First-principles data

As₁₂Fe₄Na [Im-3, #204], (110) face by r²SCAN -> surface energy 1.03 J/m2
Cd₂K₃O₆Sb [C2/m, #12], (110) face by r²SCAN -> surface energy 0.73 J/m2
FeGeSc [P-62m, #189], (11-21) face by r²SCAN -> surface energy 1.55 J/m2
Na2Ti6O13 [C2/m], (110) surface by r²SCAN -> surface energy 0.88 J/m2
ISbSe [Pnma, #62], (001) face by r2SCAN+rVV10 -> surface energy 0.27 J/m2
MgHgGe2P4 [I-4], (001) surface by r²SCAN -> surface energy 0.82 J/m2
Cu₃GePt₄ [I4/mmm, #139], (001) face by r²SCAN -> surface energy 1.55 J/m2
GeHgN₂ [Pna2₁, #33], (210) face by r²SCAN -> surface energy 1.21 J/m2
Al₆Sr₅ [P-6m2, #187], (10-10) face by r²SCAN -> surface energy 0.72 J/m2
CaMgO₂ [Pmmn, #59], (010) face by r²SCAN -> surface energy 0.77 J/m2
HfO₃Rb₂ [Pnma, #62], (021) face by r²SCAN -> surface energy 0.58 J/m2
Ge₄Mn₄Zr₃ [Immm, #71], (010) face by r²SCAN -> surface energy 1.41 J/m2
FeV₃ [Pm-3n, #223], (110) face, non-spin-polarized by PBEsol -> surface energy 3.41 J/m2
Sc2Fe3Al [P63/mmc], (10-10) surface by r²SCAN -> surface energy 1.88 J/m2
Br₄Li₂Sr [C2/m, #12], (201) face by r2SCAN+rVV10 -> surface energy 0.25 J/m2
FeO₃Tb [R-3, #148], (2-1-13) face by r2SCAN+U -> surface energy 0.97 J/m2
Ba₃O₇Ti₂ [I4/mmm, #139], (001) face by r²SCAN -> surface energy 0.40 J/m2
Fe₃Ge₂In [P6/mmm, #191], (30-31) face by r²SCAN -> surface energy 1.37 J/m2
BaMgP₂Sr [Cmc2₁, #36], (021) face by r2SCAN+rVV10 (remark: may be polar) -> surface energy 0.86 J/m2
FeMn₆Rh [P4/mmm, #123], (100) face by r²SCAN -> surface energy 2.02 J/m2
CaCuGe [P-6m2], (10-12) surface by r²SCAN -> surface energy 0.89 J/m2
ZnSc2S4 [Fd-3m], (100) surface by r2SCAN+rVV10 -> surface energy 0.84 J/m2
In3SnI5 [P212121], (101) surface by r2SCAN+rVV10 -> surface energy 0.22 J/m2
Rb₂Te₂ [P-62m, #189], (11-21) face by r2SCAN+D3 -> surface energy 0.29 J/m2